We ran PBEsol+D3(BJ)+U on Sn2Cu4Se3STe2 (P1) (remark: doubtful: so small a gap may close between the k-points) and found that its theoretical band-gap energy is 0.03 eV.

When ZnAu2GeS4 (I-42m) is calculated with MACE-MPA-0 (machine-learned potential), the mean atomic volume is 21.8 Å^3/atom.

When CsVCl6 (F-43m) is calculated with PBEsol, the m_e* is 2.21 m₀.

When cubic AlAs is calculated with r2SCAN, the cell length a is 5.677 Å, the ρ is 3.700 g/cm³, the average nearest-neighbour interatomic distance is 2.458 Å, the min. Al–1NN distance is 2.458 Å and the maximum first-shell bond length around aluminum is 2.458 Å. Experiment gives it a = 5.66 Å (cubic, single crystal, 300 K) and a density of 3.73 g/cm³ (300 K).

When Al2TiIn3Sb6 (Pmm2) is calculated with r2SCAN (remark: doubtful: the cell isn't fully relaxed), the enthalpy of formation is -0.18 eV per atom.

We ran vdW-DF3-opt2 on Be2CdS2Se (Imm2) and found that its enthalpy of formation is -0.91 eV per atom.

We ran optB86b-vdW on ZnCd3SeTe3 (R3m) (remark: doubtful: it includes the strain energy of another functional's geometry) and found that its enthalpy of formation is -0.41 eV per atom.

When Cu2HgSiSTe2Se (Cm) is calculated with PBEsol, the lowest ω_opt(Γ) (< 0 if imaginary) is 23.65 1/cm.

We ran PET-MAD-S 1.6 (machine-learned potential) on ZrRu2Si (Fm-3m) (at 6 GPa) and found that its orientation-averaged phonon thermal conductivity at 300 K is 24.83 W/m·K and its directionally averaged lattice thermal conductivity at 300 K without isotope scattering is 28.42 W/m·K.

When CaRbH2F (P4/mmm) (uniaxial strain ∥ [100]: -0.8%) is calculated with N12, the E_strained − E_unstrained is 0.326 meV atom⁻¹ and the uniaxial stress σ (positive in tension) is -0.424 GPa.

When Pb2Tl2S3 (C2/m) (+1% (001) biaxial strain) is calculated with HSE06, the theoretical lowest direct bandgap is 1.312 eV.

We ran r2SCAN on GaAlAuPt3Mg4 (P1) and found that its mean atomic volume is 17.7 Å^3/atom.

We ran r2SCAN on Nb6C2ON3 (Cm) and found that its density of states within about 0.4 eV of the Fermi energy is 0.143 states/eV per atom, its Γ-point frequency of the computational cell's topmost phonon branch is 716.8 1/cm and its mixing energy relative to Nb3CN2 and Nb3CO2 in the Amm2 structure is -53.02 meV atom⁻¹.

When V2Nb2MoWP6 (R3) is calculated with optB86b-vdW, the enthalpy of formation is -0.80 eV per atom.

We ran HSE06 on Cu2SrGeS2Se2 (C2) and found that its theoretical lowest direct bandgap is 1.989 eV and its reciprocal of the direction-averaged inverse hole effective mass is 0.866 m₀.

We ran sX-LDA on Al4NP2Bi (Pmm2) and found that its theoretical band-gap energy is 0.00 eV.

We ran r2SCAN on Sc2Ag2CdMgTe6 (P1) and found that its K_0 is 40 GPa.

When TaAg3SSe3 (R3m) is calculated with rev-vdW-DF2, the mean atomic volume is 29.5 Å^3/atom.

When Pd5Mn (P-62m) is calculated with HISS (remark: not the ground state), the magnetization M is 0.97 Bohr magnetons per atom.

When Mg2CdZn2O5 (R-3m) (+0.75% uniaxial strain along [1-100]) is calculated with r2SCAN, the mean atomic volume is 10.3 Å^3/atom.

We ran vdW-DF2 on Lu4TeS5 (Pm) and found that its mixing energy relative to Lu2Te3 and Lu2S3 in the P21/m structure is 17.55 meV atom⁻¹.

When Ac4Se3STe2 (Cm) (+0.5% uniaxial strain along [010]) is calculated with HSE06, the theoretical band-gap energy is 2.68 eV.

When CaSrSbI (R3m) is calculated with PBEsol, the reciprocal of the direction-averaged inverse hole effective mass is 0.458 m₀, the G_Hill is 14.61 GPa, the aggregate Young's modulus Y (VRH) is 36.87 GPa, the stiffness matrix element C11 is 49.79 GPa and the stiffness matrix element C12 is 17.43 GPa.

We ran PBEsol on IrNbGe (P-6m2) and found that its mean ρ_0 × λ over crystal directions is 20.95 10⁻¹⁶ Ω m², its (ρλ)_ab is 20.06 10⁻¹⁶ Ω m², its ρ × λ parallel to the c axis is 22.99 10⁻¹⁶ Ω m², its Poisson's ratio (Voigt–Reuss–Hill average) is 0.310, its polycrystalline longitudinal sound velocity is 5.440 km s⁻¹ and its transverse acoustic velocity v_T in polycrystalline form is 2.854 km s⁻¹.

When NiAs-type ScTe (P63/mmc) (-1% uniaxial strain along [1-100]) is calculated with r2SCAN (remark: without LO-TO splitting), the ω_max(Γ) is 214 1/cm.

When Sr2Li3NaSe4 (Cm) is calculated with r2SCAN, the average distance between Li and its 4 nearest neighbours is 2.685 Å and the average distance between Na and its 4 nearest neighbours is 2.763 Å.

We ran optB88-vdW on Pt2Nb (P6/mmm) (pressurized to 12 GPa) and found that its density of states within about 0.2 eV of the Fermi energy is 1.171 states/eV per atom and its average Fermi velocity is 4.330 10⁵ m/s.

When In2CdSiAs3P (Cm) is calculated with r²SCAN+rVV10, the mean atomic volume is 25.2 Å^3/atom.

When HfTi2Pt9 (P-3m1) is calculated with r2SCAN, the density of states within about 0.4 eV of the Fermi energy is 0.540 states/eV per atom, the Γ-point frequency of the computational cell's topmost phonon branch is 219.6 1/cm and the mixing energy relative to TiPt3 and HfPt3 in the Pm-3m structure is 7.897 meV atom⁻¹.

We ran Tersoff (force field) on 8H-SiC (P6_3mc) (+1% (0001) biaxial strain) and found that its E_strained − E_unstrained is 3.752 meV atom⁻¹ and its average in-plane stress (tensile positive) is 5.846 GPa.

When Ca4N2BrI (R-3m) is calculated with HSE06, the mean atomic volume is 21.6 Å^3/atom.

When AlYPAs (P3m1) is calculated with MACE-MPA-0 (machine-learned potential), the mean atomic volume is 27.0 Å^3/atom.